Simulation summary

We ran PET-MAD-S 1.6 (machine-learned potential) on Sn2Zn4SSe5 in Cm and found that its energy of formation is -0.7 eV per atom.